Simulation summary

crystal, space group, system, theory, remark, result
the gas-phase dissociative ionization e⁻ + GaMe(NCO) → GaMe + NCO⁺ + 2 e⁻, -, -, PBE0-D3(BJ)//ωB97X-D3(BJ), not checked against measurements, thermochemical threshold energy at 0 K 14.68 eV
CoSi₂, Fm3̄m, indium dopant on a cobalt site, LAK + defect scattering theory, not checked against measurements, residual resistivity in the dilute limit 5.64 μΩ cm per at.%
zinc blende AlN with Zn on 16.7% of the cation sites and Si on 16.7% of the cation sites, -, "stress-free, one quasi-random Al32Zn8Si8N48 cell", r²SCAN+rVV10, not checked against measurements, lattice constant a 4.361 Å
the gas-phase dissociative ionization e⁻ + IrMe(CO)3 → IrMe(CO)2⁺ + CO + 2 e⁻, -, -, r²SCAN-D4//ωB97X-D3(BJ), not checked against measurements, thermochemical threshold energy at 0 K 10.28 eV
gas-phase dipolar dissociation e⁻ + Ga(CF₃)₃ → Ga(CF₃)₂⁻ + CF₃⁺ + e⁻, -, -, B2GP-PLYP-D3(BJ)//ωB97X-D3(BJ), not checked against measurements, thermochemical threshold energy at 0 K 9.18 eV
a 5-layer stack of WS2 in AbA BcB AbA BaB AcA stacking, -, "sites lettered from the bottom, anions in capitals", rev-vdW-DF2 with spin-orbit coupling, not checked against measurements, mean electrostatic potential at layer 2's atoms minus layer 1's (from the bottom) -50.8 mV; mean electrostatic potential at layer 3's atoms minus layer 2's (from the bottom) 59.1 mV; mean electrostatic potential at layer 4's atoms minus layer 3's (from the bottom) -0.1 mV; mean electrostatic potential at layer 5's atoms minus layer 4's (from the bottom) -67.7 mV
gaseous TaCpCl4, -, name: tetrachloro(cyclopentadienyl)tantalum, ωB97M-V without VV10//ωB97X-D3(BJ), not checked against measurements, mean static electronic polarizability 22.1 Å³
acetylacetone (enol) adsorbed on α-cristobalite SiO2(101) with 2.4 OSiMe3 and 2.4 OH per nm², -, "coverage 0.61 per nm², reacted: C6H11O2 (with CH3 from the surface, on Si), 1 O-H bond opened and 1 O-H bond formed", RPBE-D3//r²SCAN+rVV10, not checked against measurements; one of several forms of this termination; other products may be lower, reactive adsorption energy from the gas (negative if exothermic) -0.96 eV
Al(CH₃CH(CH₂)CH₃)2Br on Al-terminated Al₃Ti(110), -, -, RPBE//rev-vdW-DF2, "the same calculation in rev-vdW-DF2 missed its lab check; some starts fell apart, so it may be short-lived", "adsorption energy (negative if bound) 0.00 eV; formation energy (against Al(s), HBr(g), CH4(g) and H2(g)) 5.24 eV"
ZnGaInO₄, P2/m, "fluorine interstitial adjacent to a tungsten dopant on an indium site, q = +2 defect on the In lattice site with d(In–O) = 2.17–2.23 Å (×6), Ga/Zn row-ordered model", r2SCAN, such values missed their lab check, "initial-state O 1s binding-energy shift from the perfect crystal (mean over 2 atoms 3.4 Å from the defect's centre) 0.41 eV; initial-state O 1s binding-energy shift from the perfect crystal (one atom 3.8 Å from the defect's centre, the 3rd highest in value of 3 sorts there) 0.22 eV; initial-state O 1s binding-energy shift from the perfect crystal (one atom 3.8 Å from the defect's centre, the 2nd highest in value of 3 sorts there) 0.33 eV; initial-state O 1s binding-energy shift from the perfect crystal (one atom 3.8 Å from the defect's centre, the highest in value of 3 sorts there) 1.31 eV"
gaseous MoMeF2, -, name: difluoro(methyl)molybdenum, ωB97M-V//ωB97X-D3(BJ), -, Mo 4d share of the extra electron's orbital in the relaxed anion 72 %; F 2p share of the extra electron's orbital in the relaxed anion 12 %; Mo 5s share of the extra electron's orbital in the relaxed anion 9 %; share of the extra electron's orbital in the relaxed anion that lies outside the free atoms' occupied shells 4 %; root-mean-square radius of the extra electron's orbital in the relaxed anion 1.4 Å
unsupported (101) nanosheet comprising 5 cationic layers of t-Hf₀.₅Zr₀.₅O₂ (P42/nmc), -, "indexed with a = 3.6 Å, b = 3.6 Å, c = 5.2 Å, alternating Hf/Zr planes, +1.5% in-plane biaxial strain, unpassivated", PBEsol on r²SCAN+rVV10 geometries, not checked against measurements; it may have no barrier to the lower form; only metastable, "surface energy (mean of both faces, relative to the equally strained crystal) 1.27 J/m²; energy relative to the bulk monoclinic (P21/c) phase without strain 485.4 meV per cation; vacuum level at the polarization's positive face minus that at its negative face -0.06 eV"
Nb, Im3̄m, "freestanding NW (wire axis ∥ [100], D = 0.79 nm), periodic cell of 9 atoms, current parallel to the wire, at 300 K", PBEsol on rescaled r²SCAN geometries, not checked against measurements; functionals differ widely on its moments; the k-mesh may miscount a channel, ballistic conductance (Fermi level shifted by -0.2 eV) 13.0 G₀; ballistic conductance (Fermi level shifted by -0.1 eV) 14.0 G₀; ballistic conductance (Fermi level shifted by +0.1 eV) 11.7 G₀; ballistic conductance (Fermi level shifted by +0.2 eV) 7.83 G₀
the reaction cyclo[CH(O)CH2CHCHCHCH2CH2CH]* → cyclo[CH2CH2CHCHCH2CHCHCH]* + O* on Cu(111), -, -, optB88-vdW//rev-vdW-DF2, the same calculation in rev-vdW-DF2 missed its lab check, activation barrier from the adsorbed reactant 0.79 eV
bare Co(0001) slab, -, "HfCl4 adsorbed on a full inhibitor layer of 3-hexyne (bound by hexyne → C6H9* + ½ H2; 3.4 per nm²), less one molecule per cell,, 1.47 nm² supercell", rev-vdW-DF2//r²SCAN+rVV10, not checked against measurements, molecular adsorption energy (negative if bound) -0.55 eV
gaseous RhClBr2, -, name: dibromochlororhodium, ωB97M-V without VV10//ωB97X-D3(BJ), not checked against measurements; a ground state's spin is unsure, mean static electronic polarizability 14.8 Å³
"N-adsorbed Ge(100) (θ = 9.4 N/nm², clean starting surface: p(2×2), buckled dimers)", -, 1.28 nm² surface cell, r²SCAN+rVV10, "a rebuilt layer, which a real surface needn't reach", mean Bader charge before the modification (surface Ge bonded to 3 N of the added atoms) 0.01 e; mean Bader charge after the modification (surface Ge bonded to 3 N of the added atoms) 1.55 e; mean length of the intact back bonds to Ge before the modification (surface Ge bonded to 3 N of the added atoms) 2.480 Å; mean length of the intact back bonds to Ge after the modification (surface Ge bonded to 3 N of the added atoms) 2.450 Å
the gas-phase reaction TiCl(OiPr)3 → Ti(OiPr)3 + Cl, -, -, r²SCAN-D4//PBE0-D3(BJ), -, bond dissociation enthalpy at 298 K 451.5 kJ/mol
monoclinic HfO2, P21/c, "P on O's site, on the O site with 3 Hf neighbours at a mean 2.08 Å, net spin 0 μB at charge +5 and 1 μB at charge +4, in a metastable form at charge +4", DD-r²SCAN, it has rearranged away from the named sites; one charge is never the lowest (negative U), transition level above valence band (+5/+4) 3.45 eV; transition level below conduction band (+5/+4) 3.13 eV
"gaseous (1,5-cyclooctadiene)(ethylcyclopentadienyl)iridium (Ir(EtCp)(cod))", -, "Ir atom (bonded to 9 C), free gas-phase molecule", r²SCAN ΔSCF on r²SCAN+rVV10 geometries, "its lab check passed, but lacked some of these elements; its calibration, in a metal, may not carry over; less sure for a transition metal in a compound", "core-level Ir 4f7/2 binding energy (from the vacuum level, calibrated to one measured line) 66.54 eV"
the reaction NO* → N* + O* on Mo(110), -, -, RPBE//rev-vdW-DF2, not checked against measurements, reaction energy (each species adsorbed separately) -3.12 eV
neutral Rb atom interacting with a neutral Tl atom in vacuum, -, "lowest state found, a positive value means Tl is the positive end of the dipole", scalar-relativistic r²SCAN, -, dipole moment (1.4 Å apart) -6.53 D; dipole moment (1.5 Å apart) -6.85 D; dipole moment (1.6 Å apart) -7.08 D; dipole moment (1.8 Å apart) -7.29 D; dipole moment (2 Å apart) -7.36 D; dipole moment (2.2 Å apart) -7.46 D
gaseous MoCl(NCMe), -, name: (acetonitrile)chloromolybdenum, PBE0-D3(BJ)//ωB97X-D3(BJ), "the doublet is spin-contaminated, so the true gap may differ much; a ground state's spin is unsure", electronic energy of the doublet relative to the sextet 0.60 eV
*AlClI₂ → *AlClI + *I on the Al/Co-terminated CoAl(110) facet, -, -, harmonic transition-state theory on RPBE//rev-vdW-DF2, -, log10 of the reaction probability per collision from the gas (300 °C) 0.0